formula; symmetry; case; theory; remark; result
Hg3Se2Te3Zn2(010) surface; Cm; film 4.3 angstroms in thickness; r2SCAN; -; computed min. direct gap 1.934 eV
AgBiOSe(101) surface; P4/nmm; film 11.0 angstroms in thickness; HSE06; -; IP 5.3 eV
Ga2TeS; P63mc; sheet, 2 layers; rSCAN; doubtful; IP 4.6 eV
CuGeNO(010) surface; Pmc21; film 13.5 angstroms in thickness; SOGGA; doubtful: it includes the strain energy of another functional's geometry; surface energy σ 1.5 J m⁻²
ordered NiGe0.25Si0.75(100) surface; Pmn21; film 8.3 angstroms in thickness; LDA; doubtful: it includes the strain energy of another functional's geometry; surface energy σ 2.1 J m⁻²
Ag2SSnTe2; Cmc21; -; r2SCAN; -; mean atomic volume 30 Å3/atom
Heusler MnFe2Al; Fm-3m; (110) surface, 7.9 Å film; r2SCAN+rVV10; not the ground state; "density of states within about 0.2 eV of the Fermi energy 0.801 states/eV per atom; degree of spin polarisation around EF -37.41 %; largest local magnetic moment (spin contribution) 3.105 μ_B"
Ti2TaBi; P4/mmm; (110) surface, 12.3 Å film; HSE06; -; work function φ 4.2 eV
O8SeTe3; Pm; -; rev-vdW-DF2; doubtful: the cell and its end members may not have kept one structure; enthalpy of mixing ΔH_mix from the Pmc21 end members SeO2 and TeO2 1.860 meV/atom
CrZnZr2; P4/mmm; substitutional Ni impurity at the Cr site, site fraction 1/8; r2SCAN; doubtful: two programs disagree under PBEsol; total spin moment per cell 13.55 μ_B
Fr4OCl2; -; (100) film, about 14 Å thick (on the ordered crystal's own axes), with Cs for the outermost Fr; HSE06; -; computed min. direct gap 1.407 eV
zinc-blende HgSe; F-43m; Re substituting for Hg, 1 in 16; r2SCAN; doubtful: the moment doesn't fit the electron count, so bands are partly filled on this k-mesh; "total spin moment per cell 0.747 μ_B; largest local magnetic moment (spin contribution) 0.166 μ_B"
scheelite-type CsTcO4; I41/a; (001) surface, 13.9 Å film; HSE06; -; IP 8.5 eV
Mn3Cu4Ge2; P-62m; As substituting for Ge, 1 in 6; r2SCAN; doubtful; total spin moment per cell 32.73 μ_B
RuRh2Pd; P4/mmm; -; HSE06; doubtful: it includes the strain energy of another functional's geometry; ΔHf 0.0 eV/atom
Cu4Ni(110) surface; I4/m; film 11.9 angstroms in thickness; PBEsol+DMFT; -; "maximum PM-phase persistent d-shell moment 0.160 μ_B; max. instantaneous d moment 0.960 μ_B; mass enhancement m*/m 1.348"
As2CuPd7; I4/mmm; -; PBEsol; without LO-TO splitting; highest Γ-point phonon frequency 243 cm⁻¹
Mn4O8Sn; C2/m; neutral vacancy on the O sublattice (site 2 of 3), supercell of 26 atoms; TM; not the ground state; "total spin moment per cell 33.98 μ_B; largest local magnetic moment (spin contribution) 4.446 μ_B"
AuBa2Pd2Sr2; R3m; -; r2SCAN; -; mean atomic volume 32 Å3/atom
Pd3SiSr; P4/nmm; neutral vacancy on the Sr sublattice, supercell of 40 atoms; PBEsol; -; density of states within about 0.4 eV of the Fermi energy 0.407 states/eV per atom
Au5Pd5Sc2; C2/m; substitutional Cd impurity at the Au site (next to 4 Au, 6 Pd and 2 Sc), site fraction 1/15; r2SCAN+SOC; -; density of states within about 0.4 eV of the Fermi energy 0.310 states/eV per atom
AsLaO8ScV; I-4m2; -; PBEsol; -; "strong optical absorption onset E_onset at 10 μm⁻¹ 3.730 eV; optical reflectivity at a wavelength of 589 nm 14.13 %; index of refraction at 589 nm 2.205; optical extinction coefficient at a wavelength of 589 nm 0.000; index of refraction at 193 nm 2.209; optical extinction coefficient at a wavelength of 193 nm 1.286"
WPt8; I4/mmm; (001) surface, 5.8 Å film; PBEsol; -; density of states within about 0.2 eV of the Fermi energy 1.092 states/eV per atom
Hf2Ta2NbC5; I4/mmm; (110) surface, 9.0 Å film; r2SCAN+D3(BJ)-ATM; -; surface energy σ 1.8 J m⁻²
Mo3Nb4V2(11-20) surface; P-3m1; film 6.7 angstroms in thickness; r2SCAN; -; work function φ 4.7 eV
Pb5SSe2Te2; C2/m; -; PET-MAD-S 1.6 (machine-learned potential); -; "C44 36.93 GPa; Poisson's ratio (Voigt–Reuss–Hill average) 0.288; longitudinal sound speed in the polycrystalline material 3.070 km/s; S-wave velocity of the polycrystalline material 1.675 km/s; Debye temperature from elastic wave velocities 176.8 K"
platinum ditelluride; Pa-3; neutral Te self-interstitial, Pt-rich limit, 24-atom supercell; LDA; doubtful: it includes the strain energy of another functional's geometry; defect formation energy 2.9 eV
Ge3O8Ti; Pmmm; -; DD-PBE0; -; "computed maximum gap around the Fermi energy 3.425 eV; computed electronic gap between occupied and empty levels 3.425 eV"
Ni5S5O3; Cm; -; r2SCAN+rVV10; -; computed VBM–CBM gap 0.0 eV
As14Be2Te19; P1; close pair; rVV10; -; computed electronic gap between occupied and empty levels 0.000 eV
AuMg3Pt2; P4/mmm; neutral vacancy on the Au sublattice, 54-atom host supercell, chemical potentials taken from the elemental phases; PBEsol; doubtful; defect formation energy 1.1 eV
Co4Ir5(100) surface; I4/mmm; film 7.8 angstroms in thickness; SOGGA; not the ground state; work function φ 4.6 eV